{"formula": "Au4In", "sg": "I4/m", "xc": "PBEsol", "remark": "without LO-TO splitting", "top zone-centre optical mode [cm⁻¹]": 133}
{"formula": "monoclinic strontium iron niobate(010) surface", "sg": "#14", "case": "5.6 Å thick film", "xc": "PBEsol+DMFT", "remark": "not the ground state", "computed bandgap [eV]": 2.56, "experiment": "bulk Sr2FeNbO6 (cubic double perovskite, Fm-3m): band gap = 2.06 eV"}
{"formula": "orthorhombic vanadium tungsten carbide VW₃C₄", "sg": "#42", "xc": "r2SCAN", "remark": "doubtful: the cells may be in different spin or electronic states, so their differences needn't come from the stated change", "mixing energy relative to VC and WC in the P6̄m2 structure [meV per atom]": 19.49}
{"formula": "hexagonal CaSrNI", "sg": "#186", "case": "neutral I monovacancy, 32 atoms per supercell", "xc": "PBEsol", "remark": "doubtful: the moment doesn't fit the electron count, so bands are partly filled on this k-mesh", "net μ_spin per cell [μ_B]": 0.778, "largest single-site spin moment (m_max) [μ_B]": 0.013}
{"formula": "tetragonal CaZn₂Al₂ intermetallic", "sg": "#139", "case": "(100) facet, 4.1 Å thick film", "xc": "HISS", "computed bandgap [eV]": 0.00}
{"formula": "monoclinic Ti₂Si₃C₅", "sg": "#8", "xc": "optB88-vdW", "remark": "doubtful", "conduction-band effective mass [m_e]": 1.14}
{"formula": "orthorhombic Ti₃Mo₂Pt intermetallic", "sg": "#65", "xc": "PBEsol", "wavenumber of the lowest-lying optical phonon at the Brillouin zone centre (negative if imaginary) [cm⁻¹]": 99.01}
{"formula": "tetragonal scandium titanium oxide ScTiO", "sg": "#129", "xc": "HSE06", "density of states within about 0.4 eV of the Fermi energy [states/eV per atom]": 0.560}
{"formula": "monoclinic AlGa₃SeTe₅(010) surface", "sg": "#8", "case": "6.2 Å thick film", "xc": "GAM", "valence band maximum below the vacuum level [eV]": 5.09}
{"formula": "rhombohedral AlGa₄P₃As₂", "sg": "#160", "case": "In atom occupying a Ga lattice site (site 1 of 4), 1 of 16 replaced", "xc": "r2SCAN", "substitutional energy [eV]": 0.54}
{"formula": "IrNiO4", "case": "(001) film, about 10 Å thick (on the ordered crystal's own axes), with N for the outermost O", "xc": "PBEsol+DMFT", "maximum dynamically screened moment of a d shell in the paramagnetic state [μ_B]": 0.610, "largest unscreened (instantaneous) d-shell local moment [μ_B]": 1.365, "quasi-particle mass in units of the bare band mass": 1.525}
{"formula": "triclinic Sn₃Zn₃Ta₂ZrMg₃", "sg": "#2", "xc": "PET-MAD-S 1.6 (machine-learned potential)", "Voigt–Reuss–Hill shear modulus [GPa]": 35.03, "E_VRH [GPa]": 92.40, "largest normal-mode wavenumber at the simulation cell's Brillouin-zone center [cm⁻¹]": 317.8, "mixing energy relative to MgZrZnSn and MgTaZnSn in the Pmmm structure [meV per atom]": -6.799, "Hill-averaged Poisson ratio": 0.319, "longitudinal wave velocity of the polycrystalline aggregate [km s⁻¹]": 4.071}
{"formula": "tetragonal Co₃CuAl₄ intermetallic", "sg": "#123", "case": "(110) facet, 8.0 Å thick film", "xc": "PBEsol", "surface energy per unit area [J/m2]": 2.15}
{"formula": "monoclinic Ga₇P₂As₂Sb₃", "sg": "#8", "case": "neutral Ga monovacancy (site 6 of 7), 42 atoms per supercell", "xc": "HSE06", "computed energy gap between occupied and unoccupied states [eV]": 0.000}
{"formula": "ZnHgSeTe", "sg": "C2", "xc": "PET-OMAD-S (machine-learned potential)", "Voigt–Reuss–Hill shear modulus [GPa]": 17.82, "E_VRH [GPa]": 47.47, "largest normal-mode wavenumber at the simulation cell's Brillouin-zone center [cm⁻¹]": 208.8, "mixing energy relative to Hg₂SeTe and Zn₂SeTe in the I4̄2m structure [meV per atom]": 6.986, "Hill-averaged Poisson ratio": 0.332, "longitudinal wave velocity of the polycrystalline aggregate [km s⁻¹]": 3.185}
{"formula": "monoclinic Al₂Te₂BrI", "sg": "#8", "case": "P atom occupying a Te lattice site (site 1 of 2), 1 of 12 replaced", "xc": "rVV10", "substitutional energy [eV]": 1.23}
{"formula": "monoclinic GaIn₂PAs₂", "sg": "#6", "case": "neutral antisite P on the As sublattice (site 1 of 4), 24 atoms per supercell", "xc": "r2SCAN0", "computed largest energy gap near the Fermi level [eV]": 1.566, "computed energy gap between occupied and unoccupied states [eV]": 1.566}
{"formula": "tetragonal copper indium gallium sulfide Cu₂InGaS₄", "sg": "#121", "case": "Pb atom occupying a Cu lattice site, 1 of 8 replaced", "xc": "LDA", "remark": "doubtful: it includes the strain energy of another functional's geometry", "substitutional energy [eV]": 2.07}
{"formula": "CaRh4As3", "sg": "P4/mmm", "case": "Ge substituting for As (8-fold site), 1 in 12", "xc": "PET-MAD-S 1.6 (machine-learned potential)", "substitutional energy [eV]": -0.17}
{"formula": "cubic barium zirconium titanium oxide Ba₂ZrTiO₆", "sg": "#225", "case": "In atom occupying a Ti lattice site, 1 of 4 replaced", "xc": "PBEsol", "remark": "doubtful", "net μ_spin per cell [μ_B]": 0.339, "largest single-site spin moment (m_max) [μ_B]": 0.023}
{"formula": "tetragonal IrAu₂Zn₅ intermetallic", "sg": "#139", "xc": "SOGGA", "remark": "doubtful: it includes the strain energy of another functional's geometry", "ΔE_f [eV atom⁻¹]": -0.20}
{"formula": "Sc2TeS", "sg": "P63/mmc", "case": "(11-20) surface, 7.6 Å film", "xc": "MACE-MPA-0 (machine-learned potential)", "surface energy per unit area [J/m2]": 0.77}
{"formula": "Ni6SnTeSe", "sg": "I4mm", "case": "(100) surface, 7.4 Å film", "xc": "BEEF-vdW", "work function φ [eV]": 4.72}
{"formula": "trigonal potassium lithium rhodium fluoride KLiRhF₆(112̄0) surface", "sg": "#149", "case": "7.8 Å thick film", "xc": "PBEsol+DMFT", "maximum dynamically screened moment of a d shell in the paramagnetic state [μ_B]": 0.919, "largest unscreened (instantaneous) d-shell local moment [μ_B]": 1.357}
{"formula": "hexagonal ScCo₂ intermetallic", "sg": "#194", "case": "(101̄0) facet, 12.4 Å thick film", "xc": "HSE06", "density of states within about 0.2 eV of the Fermi energy [states/eV per atom]": 0.302, "spin polarization near the Fermi level [%]": 31.96, "largest single-site spin moment (m_max) [μ_B]": 2.118}
{"formula": "TlIn4I5", "sg": "C2/m", "case": "Hg substituting for In (site 2 of 2), 1 in 12", "xc": "r2SCAN+rVV10", "substitutional energy [eV]": 1.00}
{"formula": "hexagonal cesium zinc arsenide CsZnAs", "sg": "#187", "case": "neutral Zn monovacancy, 36-atom host supercell, chemical potentials taken from the elemental phases", "xc": "PBEsol", "defect formation enthalpy ΔH_f [eV]": 1.94}
{"formula": "Hg2Zn5S6Te", "sg": "R3m", "case": "neutral Zn vacancy (site 5 of 5), 42-atom cell, from the pure elements", "xc": "PBEsol", "remark": "doubtful", "defect formation enthalpy ΔH_f [eV]": 1.53}
{"formula": "orthorhombic Zr₂BN(100) surface", "sg": "#63", "case": "8.3 Å thick film", "xc": "HISS", "work function φ [eV]": 3.56}
{"formula": "Ba5Sr2Ca5", "sg": "C2/m", "case": "neutral Ca-on-Ba antisite (next to 2 Ba, 8 Ca and 4 Sr), 36-atom cell", "xc": "r2SCAN", "average outward displacement of the defect's nearest neighbors [Å]": -0.049, "maximum host-atom displacement [Å]": 0.104}
{"formula": "orthorhombic CN", "sg": "#58", "xc": "PBEsol", "computed direct band gap [eV]": 4.549}
{"formula": "tetragonal Ti₃TaIn₂ intermetallic", "sg": "#123", "xc": "rVV10", "remark": "doubtful: it includes the strain energy of another functional's geometry", "ΔE_f [eV atom⁻¹]": -0.09}